Compound & Case & Functional & Remark & Result \\
\hline
freestanding (010)-oriented Hf0.5Zr0.5O2 thin film 6 cation layers thick, cut from the ferroelectric orthorhombic Pca2_1 phase & polarization along c, alternating Hf/Zr cation planes, 1×2 cell, bare surfaces & r2SCAN+rVV10 & not checked against measurements; it may have no barrier to the lower form; only metastable; the k-mesh can miss a band edge & electron affinity (from the bulk band edge, face with the higher vacuum level) 3.91 eV; electron affinity (from the bulk band edge, face with the lower vacuum level) 3.12 eV \\
a free-standing (011) film of 8 cation layers cut from polar orthorhombic (Pca21) ZrO2 & polar axis c, with 1 × (3 O replaced by 2 N) on each face per 38 Å² cell & one-shot HSE06 on r2SCAN+rVV10 orbitals and geometries & not checked against measurements; the k-mesh can miss a band edge & electron affinity (from the bulk band edge, polarization's positive face) 1.51 eV; electron affinity (from the bulk band edge, polarization's negative face) 2.07 eV \\
free-standing 7-cation-layer film of hexagonal P-3m1 La2O3 with (11-20) faces & indices defined for lattice constants 3.9, 3.9, 6.1 Å, nothing adsorbed & r2SCAN+rVV10 & not checked against measurements; the k-mesh can miss a band edge & electron affinity (from the bulk band edge, mean of both faces) 0.16 eV \\
isolated SnO2(110) slab of 2 cation planes built from the α-PbO2-like Pbcn phase & indices defined for lattice constants 4.7, 5.7, 5.2 Å, nothing adsorbed & r2SCAN+rVV10 & not checked against measurements; the k-mesh can miss a band edge & electron affinity (from the bulk band edge, mean of both faces) 5.99 eV \\
free-standing (100) film of 6 cation layers cut from body-centred tetragonal (P42/mnm) ZnO & Miller indices referred to a 5.5 × 5.5 × 3.3 Å cell, 2×1 surface cell, 2 HF adsorbed per 36 Å² cell on each surface & one-shot HSE06 on r2SCAN+rVV10 orbitals and geometries & not checked against measurements; sensitive to the arrangement of H; the k-mesh can miss a band edge & electron affinity (from the bulk band edge, mean of both faces) 5.58 eV \\
freestanding HfO2 membrane with (-111) faces and 6 cation layers, derived from the monoclinic P21/c polymorph & 2 substitutional Gd (Hf site, second cation layer) and 1 V_O per 44 Å² supercell, clean slab & r2SCAN+rVV10 & not checked against measurements; includes a move of the O vacancy to the surface; the k-mesh can miss a band edge; 4f levels left out & electron affinity (face near the dopants) 2.21 eV; theoretical band gap (counting any surface states) 4.30 eV \\
free-standing (101)-oriented anatase TiO2 film (I41/amd, 6 cation layers thick) & (2×1) surface supercell, unpassivated, 1 Be_Ti + 1 V_O per 39 Å², dopants in the central layers & one-shot HSE06 on r2SCAN+rVV10 orbitals and geometries & not checked against measurements; one-shot gaps come out too wide in this compound; the k-mesh can miss a band edge & electron affinity (face with the higher vacuum level) 4.26 eV; electron affinity (face with the lower vacuum level) 4.08 eV; theoretical band gap (counting any surface states) 4.25 eV \\
freestanding (10-10)-oriented α-Ga2O3 (corundum structure, R-3c) film 9 cation layers thick & indices defined for lattice constants 5.0, 5.0, 13.4 Å, nothing adsorbed & one-shot HSE06 on r2SCAN+rVV10 orbitals and geometries & not checked against measurements; the k-mesh can miss a band edge & electron affinity (from the bulk band edge, mean of both faces) 4.03 eV \\
a free-standing (101) film of 6 cation layers cut from anatase (I41/amd) TiO2 & 2×1 cell, bare, doped with 2 Ga for Ti and 1 O vacancy per 39 Å² cell, dopants in the middle layers & one-shot HSE06 on r2SCAN+rVV10 orbitals and geometries & not checked against measurements; one-shot gaps come out too wide in this compound; the k-mesh can miss a band edge & electron affinity (face with the higher vacuum level) 4.08 eV; electron affinity (face with the lower vacuum level) 4.02 eV; theoretical band gap (counting any surface states) 4.36 eV \\
free-standing HfO2 slab (parent phase: non-polar orthorhombic Pbcn, orientation: (010), cation layers: 6) & indexed with a = 4.9 Å, b = 5.7 Å, c = 5.2 Å, coverage of 1 H2O per 25 Å² on each surface & r2SCAN+rVV10 & not checked against measurements; it may have no barrier to the lower form; sensitive to the arrangement of H; only metastable; the k-mesh can miss a band edge & electron affinity (from the bulk band edge, mean of both faces) 1.88 eV \\
unsupported ultrathin film of rutile-phase GeO2 (P42/mnm) consisting of 6 cation planes parallel to (101) & 2×1 (46 Å²), 1×[O ⟶ 2 F] on each face & one-shot HSE06 on r2SCAN+rVV10 orbitals and geometries & not checked against measurements; the k-mesh can miss a band edge & electron affinity (from the bulk band edge, mean of both faces) 6.49 eV \\
a free-standing (100) film of 8 cation layers cut from rock salt (Fm-3m) MgO & 2×2 cell, with 4 HF taken up on each face per 35 Å² cell & one-shot HSE06 on r2SCAN+rVV10 orbitals and geometries & not checked against measurements; sensitive to the arrangement of H; the k-mesh can miss a band edge & electron affinity (from the bulk band edge, mean of both faces) -0.34 eV \\
isolated TiO2(001) slab of 6 cation planes built from the α-PbO2-like Pbcn phase & Miller indices referred to a 4.5 × 5.5 × 4.9 Å cell, 2×1 surface cell, 2 HF adsorbed per 50 Å² cell on each surface & one-shot HSE06 on r2SCAN+rVV10 orbitals and geometries & not checked against measurements; sensitive to the arrangement of H; one-shot gaps come out too wide in this compound; the k-mesh can miss a band edge & electron affinity (from the bulk band edge, mean of both faces) 4.09 eV \\
free-standing (101)-oriented anatase TiO2 film (I41/amd, 6 cation layers thick) & p(2×1), clean surfaces, 1 Ge on Ti sites per 39 Å², dopants one cation layer below the surface & one-shot HSE06 on r2SCAN+rVV10 orbitals and geometries & not checked against measurements; one-shot gaps come out too wide in this compound; the k-mesh can miss a band edge & electron affinity (face near the dopants) 4.19 eV; electron affinity (far face) 4.22 eV; theoretical band gap (counting any surface states) 4.17 eV \\
free-standing (101)-oriented anatase TiO2 film (I41/amd, 6 cation layers thick) & 2×1 cell, bare, 1 Al_Ti + 1 H_i per 39 Å² cell, dopants in the middle layers & one-shot HSE06 on r2SCAN+rVV10 orbitals and geometries & not checked against measurements; one-shot gaps come out too wide in this compound; the k-mesh can miss a band edge & electron affinity (mean of both faces) 4.16 eV; theoretical band gap (counting any surface states) 4.23 eV \\
wurtzite GaN (11-20) slab model (space group P63mc, 10 cation layers, no substrate) & 3 H2O adsorbed on each surface per 29 Å² cell & one-shot HSE06 on r2SCAN+rVV10 orbitals and geometries & not checked against measurements; sensitive to the arrangement of H; the k-mesh can miss a band edge & electron affinity (from the bulk band edge, mean of both faces) 3.08 eV \\